Simulation summary

PtBi4 (P4/nbm); DFT-PBE; B_0 57 GPa
MgBeS4 (P21/c); PET-OMAD-S (machine-learned potential); B_0 77 GPa
ordered Mg0.8Cd0.2O (I4/mmm); SevenNet-l3i5 (machine-learned potential); B_0 151 GPa
Mg2Hg2TeSe3 (R3m); DFT-PBEsol; B_0 45 GPa
Cs2SbNbO6 (P4/mmm); DFT-PBE; B_0 116 GPa
Pb2SSe (R-3m), on the lattice of Sn2SSe; DFT-PBEsol; B_0 79 GPa
Ga3YN4 (P-43m); GFN1-xTB (tight binding); B_0 82 GPa
BC8 Si; modified Tersoff (force field); B_0 97 GPa; vs measured: bulk modulus = 117 GPa (Si-III (bc8), pressure derivative fixed at 5, compression)
KClF2 (R-3m); PET-MAD-S 1.6 (machine-learned potential); B_0 28 GPa
MnZn5O6 (Cm); rigid-ion Morse (force field) (remark: not the ground state); B_0 137 GPa
ScInAlN3 (P-3m1), P-3m1-ordered, unlike-pair fraction 17%; DFT-PBEsol; B_0 213 GPa
rhombohedral KNbO3 (R3m); DFT-PBE; B_0 99 GPa; vs measured: KNbO3 (perovskite, Amm2): bulk modulus = 138 GPa
Mg3Zn2S3Se2 (R3m); SevenNet-l3i5 (machine-learned potential); B_0 55 GPa
InBPSb (R3m); PET-OMat-S (machine-learned potential); B_0 68 GPa
VTaTiC3 (P3m1); PET-OMat-S (machine-learned potential); B_0 275 GPa
cubic BaPbO3 (Pm-3m); PET-OMat-S (machine-learned potential); B_0 101 GPa
Co4HfAl3 (Im-3m); DFT (LDA) (remark: doubtful); B_0 202 GPa
B2 RuTi; DFT-PBEsol; B_0 235 GPa
marcasite-type RuSb2; r2SCAN+rVV10; B_0 131 GPa
CaMg2Sb2 (P-3m1); r2SCAN+D4; B_0 45 GPa
3R-MoSSe (R3m); optB88-vdW; B_0 52 GPa
In2GaAlS6 (R3); SevenNet-l3i5 (machine-learned potential); B_0 81 GPa
body-centered cubic V; DFT-PBE; B_0 183 GPa; vs measured: bulk modulus = 154 GPa (single crystal, 298 K, from single-crystal elastic constants)
Ti2NbCo2Al3 (Pmm2); PET-OMat-S (machine-learned potential); B_0 134 GPa